r²SCAN gives tuite (Ca₃(PO₄)₂) a formation enthalpy of -3.12 eV per atom. In experiments on Ca3(PO4)2 (phase not stated), the formation enthalpy is -4120.8 kJ/mol (single crystal, 298 K).
GGA-PBE gives Ca₂PtIn (Fm3̄m) a formation enthalpy of -0.58 eV per atom.
vdW-DF-cx gives TiSe₃ (P2₁/m) a formation enthalpy of -0.71 eV per atom.
r²SCAN+rVV10 predicts that KPtGe₂As (I4mm) has a formation enthalpy of -0.38 eV per atom.
GGA-PBE predicts that Ni3S2 (R32) has a formation enthalpy of -0.37 eV per atom. In experiments on it, the formation enthalpy is -216.31 kJ/mol, or -0.44838 eV/atom (298 K).
r²SCAN gives Gd2RuPd (P4/mmm) a formation enthalpy of -0.58 eV per atom.
r²SCAN gives Cs₅GdO₄ (P2₁) a formation enthalpy of -1.79 eV per atom.
GGA-PBE predicts that LiHfGe (P4/nmm) has a formation enthalpy of -0.53 eV per atom.
GGA-PBE predicts that MgBeSi (P63/mmc) has a formation enthalpy of 0.01 eV per atom.
r²SCAN+rVV10 gives Ba₂ZnCl₆ (P2₁/c) a formation enthalpy of -2.47 eV per atom.
r²SCAN predicts that Cu₃I₂Cl (C2/m) has a formation enthalpy of -0.31 eV per atom.
GGA-PBE predicts that CsY₂Te₃ (P6₃/mmc) has a formation enthalpy of -1.38 eV per atom.
r²SCAN gives Rh3Zn2Ge (Cmcm) a formation enthalpy of -0.57 eV per atom.
r²SCAN predicts that BaAg2S2 (P-3m1) has a formation enthalpy of -1.05 eV per atom.
r²SCAN predicts that ThRu₂P₂ (I4/mmm) has a formation enthalpy of -1.08 eV per atom.
GGA-PBEsol gives NbRuAs (Pnma) a formation enthalpy of -0.54 eV per atom.
r²SCAN gives Ir₆BeSn₅B (P6̄2m) a formation enthalpy of -0.35 eV per atom.
r²SCAN gives LaZnGa (P6̄m2) a formation enthalpy of -0.61 eV per atom.
r²SCAN predicts that SrBe₂N₂ (I4/mcm) has a formation enthalpy of -1.22 eV per atom.
r²SCAN predicts that BiSF (I4/m) has a formation enthalpy of -1.33 eV per atom.
r²SCAN+rVV10 predicts that Li₃TaO₄ (C2/m) has a formation enthalpy of -2.75 eV per atom.
r²SCAN+rVV10 gives Li₂TiCl₆ (P3̄1m) a formation enthalpy of -2.00 eV per atom.
r²SCAN gives Sr3CaZrO6 (R-3c) a formation enthalpy of -3.25 eV per atom.
r²SCAN gives HfOs (Pm-3m) a formation enthalpy of -0.77 eV per atom. In the lab, it shows a formation enthalpy of -93.4 kJ/mol.
r²SCAN+rVV10 gives LaAlN₂ (P2₁/c) a formation enthalpy of -1.59 eV per atom.
r²SCAN predicts that matlockite-type BaClF has a formation enthalpy of -3.64 eV per atom.
r²SCAN+rVV10 predicts that TlMgCl3 (Pnma) has a formation enthalpy of -1.85 eV per atom.
r²SCAN gives Mo₅Si₂N₈ (P6̄m2) a formation enthalpy of -0.77 eV per atom.
r²SCAN gives ThRu2Be3 (P6/mmm) a formation enthalpy of -0.23 eV per atom.
r²SCAN predicts that CrAl₆ (Cmcm) has a formation enthalpy of -0.04 eV per atom.
r²SCAN+rVV10 gives Ba₂Ca(O₂)₃ (C2/c) a formation enthalpy of -2.15 eV per atom.
r²SCAN+rVV10 predicts that GeW₆Mo₁₂Se₃₆ (P3̄m1) has a formation enthalpy of -0.63 eV per atom.